crystal & space group & case & method & remark & result & measured \\
\hline
Br2 Cl2 Cs2 Pt1 & No. 25 & (001) plane strained biaxially by -2% & vdW-DF3-opt2 & - & calculated lowest direct bandgap 1.637 eV & - \\
NaSi (sodium silicide) & No. 156 & - & LDA & - & calculated bandgap 0.00 eV & - \\
Al2 S1 Se1 & No. 160 & - & DD-RSH-CAM & - & calculated bandgap 2.34 eV & - \\
cubic calcium metasilicate perovskite & No. 221 & - & HSE06+BSE & - & 589 nm refractive index with excitonic contributions included 1.966 & CaSiO3 (amorphous): refractive index 1.628 (at 589 nm) \\
Ba1 Br1 I1 O4 & No. 41 & - & r²SCAN & - & volumetric mass density 4.732 g/cc; mean nearest-neighbour distance 1.935 angstrom; a 6.263 angstrom; b-axis lattice constant 6.474 angstrom; unit-cell edge length c 14.13 angstrom; average distance d_avg from Br to the 2 nearest atoms 1.729 angstrom & - \\
LuAgSSe & R-3m & -3% biaxial strain in the (11-20) plane & r²SCAN & - & ε(0) 20.1 & - \\
As1 Ni1 Sc1 & No. 216 & - & LDA (VWN) & doubtful & average electron effective mass 1.04 m₀ & - \\
O5 V1 W1 & No. 85 & - & r2SCAN+D3(BJ) & - & total magnetic moment per atom 0.14 μB per atom & - \\
Cs4Ag2TaNbSe8 & F222 & - & PET-MAD-S 1.6 (machine-learned potential) & - & compression modulus 16 GPa & - \\
Sc2Se3 & Immm & +1% uniaxial strain along [010], other dimensions held & r²SCAN & - & mean nearest-neighbour distance 2.689 angstrom; minimum first-shell distance around Sc 2.683 angstrom; longest center-to-vertex distance in the Sc coordination polyhedron 2.734 angstrom & - \\
Mo9 Nb1 W2 & No. 71 & (010) plane strained biaxially by -0.75% & HSE06 & - & calculated bandgap 0.00 eV & - \\
As2 Cd2 Cu1 O8 & No. 2 & - & r2SCAN+D3(BJ) & - & ΔH_f -1.34 eV/atom & - \\
VFeF6 & R-3 & - & r2SCAN+rVV10 & - & ΔH_f -2.98 eV/atom & - \\
Ba1 Li2 Sb2 Sr1 & No. 164 & - & GGA-PBEsol & without LO-TO splitting & maximum zone-center phonon frequency (no LO-TO splitting) 351 cm⁻¹ & - \\
Al2 Ga1 N4 Y1 & No. 25 & - & optB88-vdW & doubtful: it includes the strain energy of another functional's geometry & ΔH_f -1.32 eV/atom & - \\
Al1 Ga1 Y1 Zn2 & No. 22 & - & GGA-PBEsol & - & mean atomic volume 17.6 Å³/atom & - \\